Computed values

compound & space group & case & method & remark & result \\
\hline
hydroxylated h-La$_{2}$O$_{3}$(0001) with 10.0 OH nm⁻² & - & reaction OH* + BuSH → SBu* + H2O (BuSH = butanethiol), 1.20 nm² supercell & optB88-vdW//r2SCAN+rVV10 & not checked against measurements; the slab has a lower form; the surface has many forms, and lower ones may exist & ΔE, separated reactants → adsorbed products -1.06 eV; reaction energy between isolated reactants and isolated products -0.27 eV; by-product desorption energy 0.79 eV \\
S–I pair (neutral atoms, isolated) & - & lowest potential curve found, separated-atom asymptote set to zero & scalar-relativistic PBE0 & not checked against measurements & V(r = 0.25 Å) 8866.0 eV; V(r = 0.3 Å) 5917.0 eV; V(r = 0.35 Å) 4024.7 eV; V(r = 0.4 Å) 2824.3 eV; V(r = 0.45 Å) 2052.8 eV; V(r = 0.5 Å) 1539.0 eV \\
gaseous InCl(OEt) & - & name: chloro(ethoxo)indium & ωB97M-V//ωB97X-D3(BJ) & - & change in anion energy upon geometry optimization from the neutral structure -0.66 eV \\
Y on Mo's site in free-standing monolayer 2H-MoTe2 & - & - & dielectric-dependent range-separated hybrid r2SCAN & such values missed their lab check & (0/-) level relative to the valence band maximum 0.95 eV; (0/-) level's depth below the conduction band minimum 0.96 eV; ε(0/-1) − E$_{vac}$ -4.45 eV; (-/2-) level relative to the valence band maximum 1.57 eV; (-/2-) level's depth below the conduction band minimum 0.33 eV; ε(-1/-2) − E$_{vac}$ -3.83 eV \\
titanium (Ti) & P6$_{3}$/mmc & B bound to a monovacancy & PBEsol on rescaled r2SCAN geometries & not checked against measurements & log10 of the vacancy-to-host-atom ratio at which half of the boron is trapped at 100 °C -19.6; log10 of the vacancy-to-host-atom ratio at which half of the boron is trapped at 400 °C -11.4; log10 of the vacancy-to-host-atom ratio at which half of the boron is trapped at 800 °C -7.6 \\
InAl$_{7}$N$_{8}$ & Cm & P substitutional on N ($\mathrm{P_{N}}$), chemically ordered alloy, 2a site, 4 Al neighbors, mean bond length 1.94 Å & G0W0 from r2SCAN + r2SCAN relaxation energies & a charge may not be stable; an unsure finite-size correction; the host's gap may be too narrow; not converged with the cell's size; not checked against measurements & (3+/2+) level relative to the valence band maximum 0.12 eV \\
Mo(110), with half a layer of O in threefold hollows (2×1) & - & surface Mo atom (bonded to 2 O and 10 Mo, and to O of the adsorbate; 1.1 Å below the adsorbate-free surface's top heavy atom) beside intact adsorbed CoCp(CO)2, coverage 0.89 per nm² & r2SCAN ΔSCF on r2SCAN+rVV10 geometries & its lab check passed, but had no case like this & Mo 3d5/2 core-electron binding energy (CEBE) from E$_{F}$ on a scale anchored to one measured line 228.34 eV; Mo 3d5/2 BE shift from the substrate signal 0.45 eV; Mo 3d5/2 initial-state shift vs. the substrate line 0.56 eV; final-state relaxation term in BE(Mo 3d5/2) − BE(substrate Mo 3d5/2) -0.11 eV \\
InGaZnO$_{4}$ (amorphous) & - & O atom (bonded to 1 In, 2 Ga and 1 Zn; 3.80 Å from the defect) at interstitial H (charge +1; as a hydroxyl; nearest metals Zn at 2.2 Å, In at 2.5 Å, In at 2.6 Å, Ga at 2.6 Å and In at 2.7 Å) & LAK on r2SCAN geometries & such values missed their lab check; a learned potential made the glass & nuclear quadrupole coupling constant C_Q of ¹⁷O 3.57 MHz \\
dissociation of adsorbed Hacac into adsorbed acac and H on Pt(111) & - & Hacac: acetylacetone (enol), acac: acetylacetonate & harmonic transition-state theory on RPBE//rev-vdW-DF2 & the reactant is unbound in this method, so this means little & log10(k$_{f}$/s⁻¹) at 200 °C 11.1; log10(k$_{f}$/s⁻¹) at 300 °C 11.7; log10(k$_{f}$/s⁻¹) at 400 °C 12.1 \\
Si–Si bond cleavage by water in the Si cluster model SiH$_{2}$(SiH$_{3}$)-SiH$_{3}$ in the aqueous phase & - & model with 3 extra explicit waters, reacting directly in pure water without forming an adduct & ωB97M-V/SMD//B3LYP-D4 & this method missed its lab check & activation free energy at 25 °C (largest rise from the reactants or any earlier minimum) 130.7 kJ mol⁻¹; log10 of the pseudo-first-order Eyring rate constant per bond in s⁻¹ at 25 °C in pure water -10.1 \\
the gas-phase reaction Mg(iPr)2 → Mg(iPr) + iPr & - & - & a collision-limit estimate on CCSD(T)//PBE0-D3(BJ) & not checked against measurements & upper bound on log10(k∞/s⁻¹) at 200 °C -4.1; upper bound on log10(k∞/s⁻¹) at 300 °C -0.1; upper bound on log10(k∞/s⁻¹) at 400 °C 2.8 \\
monoclinic ZrO2 & P21/c & La on Zr's site, charge 0, spin 1/2, about C1 symmetry, nucleus: Zr with 7 O at 2.06 to 2.26 Å, 6.83 Å from the atom with the most spin & hybrid DFT (HSE06) & a lower, rearranged state exists & e²qQ/h (⁹¹Zr) -22.2 MHz; electric field gradient asymmetry parameter 0.15; N↑ − N↓ in the atom's Voronoi cell 0.000 electrons \\
elementary step SiH$_{3}$N(CH$_{3}$)$_{2}$* + * → N(CH$_{3}$)$_{2}$* + SiH$_{3}$* on Si-terminated CoSi$_{2}$(111) & - & - & harmonic transition-state theory on RPBE//rev-vdW-DF2 & the surface itself rearranges; only an estimate, as no saddle converged & log10(k$_{f}$/s⁻¹) at 200 °C 7.2; log10(k$_{f}$/s⁻¹) at 300 °C 8.2; log10(k$_{f}$/s⁻¹) at 400 °C 8.9; log₁₀(k_−1/s⁻¹), reverse step, per site with θ = 1 for each reacting adsorbate, T = 300 °C 3.4; log10 of the reactive sticking coefficient at 300 °C -11.3 \\
the gas-phase oxidative addition Pt(CH3)2(CO) + HCl → PtH(CH3)2Cl(CO) & - & - & ωB97M-V//ωB97X-D3(BJ) & this method missed its lab check on activation energies & enthalpy of activation at 298 K (singlet pathway, from separated reactants) -2.2 kJ mol⁻¹ \\
LuNi & Pnma & r2SCAN structure, axes b < c < a & DFT (PBEsol) & - & resistivity–mean free path product for transport along a, constant-λ approximation 12.7 ×10⁻¹⁶ Ω m²; resistivity–mean free path product for transport along b, constant-λ approximation 10.2 ×10⁻¹⁶ Ω m²; ρ₀λ product along c (constant mean free path approximation) 23.3 ×10⁻¹⁶ Ω m²; ρλ (constant λ, from direction-averaged σ) 13.7 ×10⁻¹⁶ Ω m² \\
the aqueous oxidation of the Si-Ge bond of Si(GeH3)F2-GeH3 (a cluster model of SiGe) by HO2⁻ & - & 3 further explicit waters, etchant at 1 mol/L, multistep oxidation & ωB97M-V/SMD//B3LYP-D4 & this method missed its lab check; another path, with a much lower barrier, may be taken instead; ωB97M-V's barriers for Ge and SiGe are far above those from measured etch rates & activation free energy at 25 °C (largest rise from the reactants or any earlier minimum) 28.0 kJ mol⁻¹; log10 k (Eyring, per bond, k in s⁻¹, 25 °C, 1 M etchant) 7.9 \\
aluminum (Al) & Fm$\bar{3}$m & freestanding [110]-oriented nanowire, 1.98 nm in diameter,, periodic cell containing 55 atoms & DFT (r2SCAN) & not checked against measurements & energy per atom relative to the bulk crystal at 0 K 0.216 eV/atom; energy relative to bulk, normalised to the nominal surface area (T = 0 K) 1.08 J m⁻² \\
Si on an Al site at the Σ7 (321)[$\bar{1}$11] symmetric tilt grain boundary of CsCl-structured NiAl & - & one impurity atom per 0.92 nm² & DFT (PBEsol) & not checked against measurements & Rice-Wang strengthening energy per solute atom (positive = strengthening, negative = embrittling), solute left at its as-cleaved site 0.21 eV \\
amorphous Si3N4 with 4.3 NH2 and 4.3 NH per nm² & - & tricarbonyl(trimethylenemethane)ruthenium adsorbed on a full inhibitor layer of butylamine (bound by BuNH2 → C4H11N*; 1.7 per nm²), 1.16 nm² cell & HSE06-D3(BJ)//r2SCAN+rVV10 & not checked against measurements; one patch of a glass that a learned potential made; the reference layer relaxed to a lower form; the slab has a lower form & adsorption energy for molecular (undissociated) adsorption, negative if favourable -0.79 eV \\
a-HfO$_{2}$ with OH coverage of 6.7 nm⁻² & - & N atom (bonded to 2 C and Hf; accepting an H bond from O) of intact adsorbed HfCp(NMe2)3, adsorbed at a surface density of 0.84 × 10¹⁴ per cm² & HSE06 ΔSCF on r2SCAN+rVV10 geometries & not checked against measurements; one small patch, and a learned potential made the glass; at best metastable, as a reacted form is lower; a bond of the surface opens & N 1s CLS (reference: N bonded to 2 C and 1 Hf in CpHf(NMe2)3 gas) -0.06 eV \\
diamond-cubic germanium & - & Pt at a substitutional site ($\mathrm{Pt_{Ge}}$), spin magnetic moments of 0 and 1 μB in charge states 0 and -1, respectively & HISS & the spin is unsure; such values missed their lab check & photon energy of vertical emission on electron capture at charge 0, if radiative 0.34 eV; vertical electron photoionization energy of the defect in charge state -1 0.64 eV; vertical luminescence energy for valence-band hole capture, initial defect charge -1 0.42 eV; vertical photoionisation energy for hole release from charge state 0 0.72 eV \\
Mn–Y pair (neutral atoms, isolated) & - & lowest potential curve found, separated-atom asymptote set to zero & scalar-relativistic LDA & not checked against measurements & V(r = 0.25 Å) 9999.0 eV; V(r = 0.3 Å) 6638.4 eV; V(r = 0.35 Å) 4411.2 eV; V(r = 0.4 Å) 3043.4 eV; V(r = 0.45 Å) 2182.2 eV; V(r = 0.5 Å) 1598.5 eV \\
c-boron arsenide & - & $\mathrm{Mg_{i}}$ migration, path: the lowest for long-range travel, charge +2 & DFT (r2SCAN) & not checked against measurements & E$_{m}$ 2.10 eV; migration volume (positive if pressure raises the barrier) 4.1 Å3; ∂E$_{m}$/∂ε$_{biax}$ in the (001) plane, tensile strain positive -56 meV/%; minimum strain derivative of the migration barrier over orientations, uniaxial stress along [110] (tensile strain positive) -75 meV/%; max. dE_m/dε over orientations (uniaxial stress ∥ [110], tensile ε > 0) 20 meV/% \\
pentatitanium trisilicide (Ti$_{5}$Si$_{3}$) & P6$_{3}$/mcm & Pt in an interstitial position ($\mathrm{Pt_{i}}$) & PBEsol on r2SCAN geometries & not checked against measurements; a lower electronic state may exist & dissolution energy of Pt, referenced to bulk Pt 0.24 eV \\
gas-phase addition reaction of WOCl$_{4}$ with SiH$_{4}$ giving W(SiH$_{3}$)(OH)Cl$_{4}$ & - & - & transition-state theory with Eckart tunneling on ωB97M-V//ωB97X-D3(BJ) & not checked against measurements; may be far slower at low pressure & log10 of the high-pressure-limit rate constant (cm³ molecule⁻¹ s⁻¹) at 100 °C -41.4; log10 of the high-pressure-limit rate constant (cm³ molecule⁻¹ s⁻¹) at 200 °C -35.6; log10 of the high-pressure-limit rate constant (cm³ molecule⁻¹ s⁻¹) at 300 °C -31.7; log10 of the high-pressure-limit rate constant (cm³ molecule⁻¹ s⁻¹) at 400 °C -28.9 \\
Ca-Hf co-doped wurtzite GaN with 4.17% Ca and 4.17% Hf on the cation sites & - & no applied stress, one SQS realization with cell contents Ga$_{44}$Ca$_{2}$Hf$_{2}$N$_{48}$ & DFT (r2SCAN) & not checked against measurements & k_t² 2.5 % \\
4H-SiC(0001) surface with each topmost Si atom terminated by one F atom & - & etch step (*C)3SiF + HF(g) → (*C)2SiF2 + *CH (HF breaking the Si-C back bond), 0.98 nm² surface cell & RPBE//r2SCAN+rVV10 & not checked against measurements; on the hexagonally stacked one of this polytype's two terraces & adsorption energy of the pre-reaction complex (negative if exothermic) 0.03 eV; ΔE$_{rxn}$ from isolated reactants to product 1.99 eV \\
single O$_{2}$ molecule in an interstitial position in amorphous 3:1 In-Ga oxide & - & at a site beside a void where it rests at charge 0 as a triplet O2 molecule, with O bonded to In at 2.57 Å, and O bonded to In at 2.47 Å & hybrid DFT (HSE06) & a learned potential made the glass; not checked against measurements, and a related check on crystals missed; one site in one model & U_eff 0.24 eV \\
aqueous-phase rupture of the Nb–N linkage in NbO(OH)2-NHNbO(OH)2, a molecular model of surface-oxidised niobium nitride, by water alone & - & 3 further explicit waters, in pure water, hydrolysis & ωB97M-V/SMD//B3LYP-D4 & this method missed its lab check; the metal has fewer neighbors than in many solids, so may react far more easily than its film; the metal may hold too few waters; ωB97M-V's barriers on metals are below measured ones; forms with a further bridge, which can be much lower, were left out & electronic part (gas phase) of the Gibbs activation barrier at 25 °C -3.0 kJ mol⁻¹; implicit solvation term in ΔG‡ (25 °C) 31.2 kJ mol⁻¹; zero-point correction to the Gibbs free energy barrier at 25 °C -3.7 kJ mol⁻¹; thermal enthalpy contribution to ΔG‡ at 25 °C 0.2 kJ mol⁻¹; entropy correction (-TΔS) to the Gibbs activation energy at 25 °C -0.6 kJ mol⁻¹ \\
Rh–Ta pair (neutral atoms, isolated) & - & lowest potential curve found, separated-atom asymptote set to zero & scalar-relativistic CCSD(T) & not checked against measurements; lacks spin-orbit coupling, which matters here; less sure, as one determinant describes the pair poorly & V(r = 1.1 Å) 130.3 eV \\
reaction RuO$_{2}$(g) + e⁻ → RuO⁺(g) + O⁻(g) + e⁻ & - & - & CCSD(T)//ωB97X-D3(BJ) & not checked against measurements; some of this molecule's thresholds have a large triples correction; a ground state's spin is unsure; spin-contaminated & thermochemical threshold at 0 K 12.66 eV \\
Sb on In's site in free-standing monolayer InSe & - & - & r2SCAN+rVV10 & not checked against measurements & formation energy in the 0 charge state from solid Sb and solid In 2.22 eV \\